First-principles data

Calculations on CaPtAl [P6̄2m, #189] with PET-OMAD-S (machine-learned potential) yield a ΔHf of -0.90 eV per atom.

With DFT (PBEsol), we obtain for ordered CdS₀.₅Se₀.₂₅Te₀.₂₅ [C2/m, #12] a ΔHf of -0.44 eV per atom.

With rMS-RPBEl, we obtain for SnGe₄Si [Imm2, #44] a ΔHf of 0.08 eV per atom.

Calculations on TiMo3CN3 [P3m1] with r2SCAN+SOC yield a ΔHf of -0.72 eV per atom.

Calculations on ScCuAl₂ [P4/mmm, #123] with OFR2 yield a ΔHf of -0.36 eV per atom.

With DFT (r2SCAN), we obtain for ScZr₄Cu [P4/mmm, #123] a ΔHf of -0.04 eV per atom.

Calculations on WMoAl2 [Pm] with rSCAN (remark: doubtful: it includes the strain energy of another functional's geometry) yield a ΔHf of -0.11 eV per atom.

Calculations on ordered Ge₀.₅Sn₀.₅S₀.₇₅Se₀.₂₅ [Pm, #6] with SOGGA yield a ΔHf of -0.35 eV per atom.

With PET-OMat-S (machine-learned potential), we obtain for Na2Mg2SbP [P4mm] (1 + 1 superlattice) a ΔHf of -0.54 eV per atom.

With DFT (r2SCAN), we obtain for GaAg₃ [Pm3̄m, #221] a ΔHf of 0.02 eV per atom.

With PET-MAD-S 1.6 (machine-learned potential), we obtain for TaAgGa [P4/nmm, #129] a ΔHf of -0.03 eV per atom.

Calculations on AlSnO3 [P-31m] with SCAN (remark: doubtful: it includes the strain energy of another functional's geometry) yield a ΔHf of -2.43 eV per atom.